According to PBEsol, ordered Sc0.375In0.375Ga0.25N [P2/m] (+2.4% biaxial strain in the (010) plane, other dimensions held) (remark: doubtful: two programs disagree under PBEsol) has an energy relative to the unstrained structure of 17.86 meV per atom.
According to PBEsol, BaAl2Se2Te2 [Cccm] (+2% uniaxial strain along [100]) has an energy relative to the unstrained structure of 2.426 meV per atom and an applied uniaxial stress (σ > 0 for tension) of 1.247 GPa.
According to revTPSS, cubic CeO2 (-3% biaxial strain in the (110) plane) has an energy relative to the unstrained structure of 23.79 meV per atom and a mean biaxial stress (tension positive) of -9.421 GPa.
At the optPBE-vdW level, GeBi2Te4 [R-3m] (-1.5% uniaxial strain along [0001]) shows an energy relative to the unstrained structure of 0.682 meV per atom and an applied uniaxial stress (σ > 0 for tension) of -0.388 GPa.
According to HSE06, ordered Sr0.5Ca0.5Sb2 [P-1] (+0.5% biaxial strain in the (001) plane) has an energy relative to the unstrained structure of 0.364 meV per atom and a mean biaxial stress (tension positive) of 0.383 GPa.
At the WC level, CdPb2S3 [Immm] (-0.8% biaxial strain in the (001) plane) shows an energy relative to the unstrained structure of 1.173 meV per atom and a mean biaxial stress (tension positive) of -0.985 GPa.
At the TPSS level, MgAgAs-type TiPtGe (-1.5% biaxial strain in the (110) plane) shows an energy relative to the unstrained structure of 7.220 meV per atom and a mean biaxial stress (tension positive) of -4.235 GPa.
According to PET-OMat-S (machine-learned potential), CoPt3 [Pm-3m] (+3% biaxial strain in the (001) plane) has an energy relative to the unstrained structure of 18.61 meV per atom and a mean biaxial stress (tension positive) of 6.449 GPa.
According to rev-vdW-DF2, ordered Si0.25Ge0.75 [R3m] (-3% biaxial strain in the (0001) plane) has an energy relative to the unstrained structure of 22.92 meV per atom and a mean biaxial stress (tension positive) of -5.620 GPa.
At the PET-OMAD-S (machine-learned potential) level, Sr2MgAlIn2 [Cm] (+0.75% uniaxial strain along [010]) shows an energy relative to the unstrained structure of 0.016 meV per atom and an applied uniaxial stress (σ > 0 for tension) of 0.339 GPa.
According to rVV10, Mo2CrS2Se4 [P3m1] (-3% biaxial strain in the (0001) plane) (remark: not the ground state; doubtful) has an energy relative to the unstrained structure of 23.87 meV per atom and a mean biaxial stress (tension positive) of -6.653 GPa.
According to SevenNet-l3i5 (machine-learned potential), LuCuO2 [P63/mmc] (-0.5% biaxial strain in the (10-10) plane) has an energy relative to the unstrained structure of 0.595 meV per atom and a mean biaxial stress (tension positive) of -1.322 GPa.